First-principles data

1. Hf12Ti35P (#38): DFT (r2SCAN) E_f -0.01 eV/atom
2. Os2SiS3 (#2): r²SCAN+rVV10 E_f -0.42 eV/atom
3. HgCd2Te3 (#9): r²SCAN+rVV10 E_f -0.40 eV/atom
4. Pd5PtSnSi2 (#6): DFT (r2SCAN) E_f -0.65 eV/atom